DFT results

formula; symmetry; system; method; result
ZnHgIn8Sb8Se2; Cm; -; HSE06 hybrid DFT; calculated band gap 0.24 eV
B4PAs2Sb; Pmm2; Si substituting for P, 1 in 8; DFT (PBEsol); substitution energy 0.91 eV
Mg16C16GeN31; R3m; -; AM05; largest spin moment on one atom 0.279 μB
Ca3Cu2Al7; C2/m; Fe substituting for Cu, 1 in 6; DFT (PBEsol); "density of states within about 0.4 eV of the Fermi level 0.464 states/eV per atom; spin polarisation near the Fermi level -10.89 %; net spin moment of the cell 1.769 μB; largest spin moment on one atom 1.753 μB"
Au3In2Sn; P21/m; -; HSE06 hybrid DFT; density of states within about 0.4 eV of the Fermi level 0.271 states/eV per atom
AuAl; Pnma; Fe substituting for Au, 25% Fe; r2SCAN meta-GGA; "density of states within about 0.4 eV of the Fermi level 0.322 states/eV per atom; spin polarisation near the Fermi level -34.10 %; net spin moment of the cell 1.888 μB; largest spin moment on one atom 2.333 μB"
Zn7Ga3; P-1; neutral Zn monovacancy (site 3 of 4), 30-atom cell, Ga-rich; PET-MAD-S 1.6 (machine-learned potential); formation energy 0.14 eV
LaSc2Ga4(100) surface; Immm; 8.1 Å film; HSE06 hybrid DFT; work function 3.65 eV
FeAlGe(001) surface; P4/nmm; 10.9 Å film; mTASK; work function 3.48 eV
Zn3Al2Te6; R3; -; r2SCAN meta-GGA; calculated band gap 2.07 eV
Bi2SeS3; Cm; -; r²SCAN+D3(BJ); volume 24.9 Å³/atom
Ga3NAs2; C2221; In substituting for Ga (next to 2 N), 1 in 12; r2SCAN meta-GGA; substitution energy 0.39 eV